Simulation summary

Compound & Symmetry & Functional & Result \\
\hline
OSc6 & Pnma & DFT (r2SCAN) & elastic constant C44 32.3 GPa; elastic constant C55 35.5 GPa; elastic constant C66 34.1 GPa \\
K2Cu(SeO4)2·6H2O Tutton's salt & - & DFT (r2SCAN) & elastic constant C11 34.5 GPa; elastic constant C12 18.5 GPa; elastic constant C13 20.2 GPa; elastic constant C22 45.4 GPa; elastic constant C23 15.2 GPa; elastic constant C33 43.2 GPa \\
Ba12Ag6Sn & Im-3 & DFT (r2SCAN) & elastic constant C11 30.3 GPa; elastic constant C12 8.9 GPa; elastic constant C44 7.4 GPa \\
AuO5Se2 & C2/c & r2SCAN+rVV10 & elastic constant C44 17.7 GPa; elastic constant C55 14.4 GPa; elastic constant C66 19.8 GPa; elastic constant C15 5.3 GPa; elastic constant C25 -7.4 GPa; elastic constant C35 0.5 GPa \\
PtSn6Sr2 & P-3m1 & DFT (r2SCAN) & elastic constant C11 75.4 GPa; elastic constant C12 36.0 GPa; elastic constant C13 36.3 GPa; elastic constant C33 99.3 GPa; elastic constant C44 23.7 GPa; elastic constant C14 -3.9 GPa \\
Ir3Si5Zr2 & Ibam & DFT (r2SCAN) & elastic constant C11 326 GPa; elastic constant C12 163 GPa; elastic constant C13 135 GPa; elastic constant C22 360 GPa; elastic constant C23 127 GPa; elastic constant C33 280 GPa \\
HP2-SiS2 & P21/c & DFT (r2SCAN) & elastic constant C11 41.0 GPa; elastic constant C12 20.0 GPa; elastic constant C13 16.5 GPa; elastic constant C22 40.7 GPa; elastic constant C23 20.4 GPa; elastic constant C33 31.2 GPa \\
lithium hexafluoroniobate (LiNbF6) & R-3 & DFT (r2SCAN) & elastic constant C11 30.8 GPa; elastic constant C12 -11.8 GPa; elastic constant C13 10.4 GPa; elastic constant C33 57.4 GPa; elastic constant C44 23.1 GPa; elastic constant C14 -6.9 GPa \\
dichromium carbide (Cr2C) & Pnnm & DFT (r2SCAN) & elastic constant C11 211 GPa; elastic constant C12 98.7 GPa; elastic constant C13 46.0 GPa; elastic constant C22 328 GPa; elastic constant C23 55.2 GPa; elastic constant C33 250 GPa \\
chalcophanite (ZnMn3O7·3H2O) & - & r2SCAN+U+rVV10 & elastic constant C11 245 GPa; elastic constant C12 71.3 GPa; elastic constant C13 46.8 GPa; elastic constant C33 102 GPa; elastic constant C44 24.7 GPa; elastic constant C14 6.5 GPa \\
Ge3La2Pd4Sb & P-4m2 & DFT (r2SCAN) & elastic constant C11 148 GPa; elastic constant C12 75.2 GPa; elastic constant C13 100 GPa; elastic constant C33 146 GPa; elastic constant C44 30.7 GPa; elastic constant C66 30.4 GPa \\
CGaRuY2 & P4/mmm & DFT (r2SCAN) & elastic constant C11 210 GPa; elastic constant C12 29.5 GPa; elastic constant C13 64.1 GPa; elastic constant C33 362 GPa; elastic constant C44 47.7 GPa; elastic constant C66 30.2 GPa \\